Calculated properties

Compound; Symmetry; Case; Functional; Remark; Result
tetragonal SrAg₂Te₂; I4/mmm; -; GGA-PBEsol; -; "C13 34.14 GPa; C33 95.76 GPa; C44 8.61 GPa; Poisson's ratio (Voigt–Reuss–Hill average) 0.357; polycrystalline longitudinal sound velocity 3.182 km s⁻¹; S-wave velocity of the polycrystalline material 1.501 km s⁻¹"
trigonal CaIn₂Ge₂; P3̄m1; (112̄0) facet, slab thickness = 8.9 Å; r2SCAN+D3(BJ)-ATM; doubtful; work function 3.9 eV
tetragonal lanthanum orthoantimonate (LaSbO₄); I4₁/a; -; SevenNet-0 (machine-learned potential); -; "arithmetic mean of the Voigt and Reuss shear moduli 31.27 GPa; E_VRH 85.85 GPa; C11 181.5 GPa; C12 108.7 GPa; C13 75.60 GPa; C33 146.5 GPa"
orthorhombic selenium monosulfide (SeS); P2₁2₁2₁; -; DD-r2SCANH; -; "calculated max. energy gap near E_F 2.087 eV; calculated HOMO-LUMO energy gap ΔE_HL 2.087 eV"
ErTiGe; -; thin (001)-oriented layer, film thickness ~8 Å; GGA-PBEsol; -; magnetic moment 0.9 Bohr magnetons per atom
YNiGeSi; Cmcm; (001) surface, 8.0 Å film; r²SCAN; -; work function 4.2 eV
monoclinic Fe₂Co₅Ni₅; C2/m; neutral Ni on the Co site (NiCo) (next to 5 Co, 2 Fe and 5 Ni), relative to the pure elements, supercell of 36 atoms; MACE-MPA-0 (machine-learned potential); -; ΔE_f -0.1 eV
rhombohedral Ca₃CoMnO₆; R3̄c; neutral O vacancy (VO), relative to the pure elements, supercell of 44 atoms; BEEF-vdW; doubtful: it includes the strain energy of another functional's geometry; ΔE_f 2.9 eV
Sn3S4Se2; C2/m; sheet, 2 layers; LDA; -; ionization potential 6.3 eV
EuCdSn; P63mc; (10-10) surface, 12.7 Å film; GGA-PBEsol; -; calculated VBM–CBM gap 0.0 eV
CaYPt2; P4/mmm; (110) surface, 12.2 Å film; WC; doubtful: it includes the strain energy of another functional's geometry; surface energy γ 1.1 J/m2
orthorhombic barium metaniobate (BaNb₂O₆); Pbam; -; GGA-PBEsol; -; "arithmetic mean of the Voigt and Reuss shear moduli 59.97 GPa; E_VRH 155.4 GPa; Poisson's ratio (Voigt–Reuss–Hill average) 0.295; polycrystalline longitudinal sound velocity 6.040 km s⁻¹; S-wave velocity of the polycrystalline material 3.255 km s⁻¹"
AuSnAs; C2; (100) surface, 10.0 Å film; MACE-MPA-0 (machine-learned potential); -; surface energy γ 0.3 J/m2
monoclinic ordered Cs₀.₅Rb₀.₅AgS₃; C2; -; PET-OMat-S+D3(BJ) (machine-learned potential); -; bulk modulus B_0 19 GPa
orthorhombic MgScTaO₅; Amm2; N on the O site (NO) (site 2 of 6), 1 out of 30; GGA-PBEsol; -; "M_tot per cell 1 μB; highest spin moment of any atom 0.517 μB"
tetragonal ordered HgSe₀.₅Te₀.₅; I4̄2m; -; r²SCAN; -; average volume per atom 32 A^3/atom